DFT results

| formula | symmetry | system | theory | remark | La 3d binding-energy shift from the defect-free crystal in the initial-state approximation (average of 2 atoms 3.2 Å from the defect center) [eV] | initial-state La 3d BE shift vs. pristine bulk (one atom, 5.0 Å from defect center) [eV] | La 3d binding-energy shift from the defect-free crystal in the initial-state approximation (average of 2 atoms 5.9 Å from the defect center) [eV] | initial-state La 3d BE shift vs. pristine bulk (one atom, 6.9 Å from defect center) [eV] |
|---|---|---|---|---|---|---|---|---|
| hexagonal La2O3 | #164 | complex of substitutional germanium on the lanthanum site and substitutional aluminum on the lanthanum site (Ge_La–Al_La), charge -1 | r2SCAN | such values missed their lab check, which had only other elements | 0.03 | 0.09 | -0.41 | -0.32 |